HSE06 predicts that YBi2O4Cl (P4/mmm) has an E_f of -2.1 eV/atom.
r2SCAN, on the structure from r2SCAN+rVV10 predicts that O2 Pb1 Rb1 Tl1 (No. 14) has an ε_∞ (r2SCAN) of 5.54.
r2SCAN gives In1 Nb1 Pt1 (No. 62) an E_f of -0.4 eV/atom.
r2SCAN+rVV10 predicts that Bi1 I1 O2 Ra1 (No. 63) has a cell volume per atom of 26 A^3/atom.
r2SCAN+rVV10 gives Fe1 Ni6 V1 (No. 225) a maximum on-site magnetic moment of 3.32 μB, a magnetic polarization J of 0.76 T, a magnitude of the spin polarisation of the Fermi-level density of states of 19 % and an energy by which FM order is favored over the best competing order of 30 meV per magnetic atom.
r2SCAN predicts that Fe1 O5 Ra3 (No. 140) has a maximum on-site magnetic moment of 2.83 μB, a magnetic polarization J of 0.00 T and an energy by which FM order is favored over the best competing order of -1 meV per magnetic atom.
r2SCAN+D4 predicts that C₅H₄OS₂ (No. 4) has an E_f of 0.0 eV/atom.
r2SCAN predicts that Al1 O6 Ru1 Sr2 (No. 139) has an E_f of -2.6 eV/atom.
r2SCAN gives Cs1 Fe2 Na1 S4 (No. 4) a cell volume per atom of 25 A^3/atom.
r2SCAN predicts that K3Mo4O12 (P4/mmm) has a magnetic moment of 0.0 μ_B/atom.
r2SCAN+D4 predicts that PCl2F (Pnma) has an E_f of -1.4 eV/atom.
PBE predicts that ordered Mg₀.₅Zn₀.₅S (No. 156) has a magnetic moment of 0.0 μ_B/atom.
r2SCAN gives Co1 Mg2 Ni3 (No. 194) an E_f of -0.1 eV/atom.
r2SCAN gives Be1 N2 Sr2 (No. 139) a cell volume per atom of 17 A^3/atom.
HSE06 predicts that B2 Li2 O5 Zn1 (No. 8) has a calculated bandgap energy of 5.7 eV.
PBE predicts that Ba2 Bi1 Dy1 O6 (No. 225) (remark: 4f moments left out) has a magnetic moment of 0.0 μ_B/atom.
DD-r2SCANH with spin-orbit coupling gives Te3S9 (R3) a calculated bandgap energy of 2.6 eV.
r2SCAN gives Li1 Rh1 Te4 (No. 14) a bulk modulus of 52 GPa.
rev-vdW-DF2 predicts that YOBr (P4/nmm) has a calculated bandgap energy of 4.3 eV.
r2SCAN predicts that H1 Ni10 (No. 83) has a maximum on-site magnetic moment of 0.84 μB, a magnetic polarization J of 0.75 T, a magnitude of the spin polarisation of the Fermi-level density of states of 78 % and an energy by which FM order is favored over the best competing order of 53 meV per magnetic atom.
r2SCAN predicts that LiAgF4 (C2/m) (no spin) has an E_f of -1.9 eV/atom.
PBE gives Heusler Au₂TiIn an E_f of -0.3 eV/atom.
r2SCAN with spin-orbit coupling gives I6 Pb2 Pt1 (No. 14) a VB-edge spin splitting Δ_v from r2SCAN of 0.000 meV, a valence-band-edge Rashba constant calculated with r²SCAN of 0.00 eV Å, a r2SCAN spin splitting at the conduction band minimum of 0.000 meV, a r2SCAN Rashba coefficient α_R at the CBM of 0.00 eV Å and a valley splitting at the valence band maximum (r2SCAN) of 0.000 meV.
r2SCAN predicts that Au2 Gd2 In1 (No. 127) has a bulk modulus of 85 GPa.